r²SCAN+rVV10 run on Sn2SiO6 (P4222) finished: net magnetic moment μ = 0.00 μB per atom
DFT (r2SCAN) run on Cu3 In1 O6 (R-3m, No. 166) (remark: the magnetic order is undecided) finished: net magnetic moment μ = 0.00 μB per atom
r²SCAN+rVV10 run on Si2CO2 (P3) finished: net magnetic moment μ = 0.00 μB per atom
DFT (r2SCAN) run on Al1 N2 Na1 Zn1 (P2_1/c, No. 14) finished: net magnetic moment μ = 0.00 μB per atom